| Crystal | System | Functional | Density of states within about 0.2 eV of the Fermi energy [states/eV per atom] |
|---|---|---|---|
| TiY₈ | (100)-oriented film, ~10 Å thick ({110} of the parent cubic lattice) | v2-sregTM | 1.710 |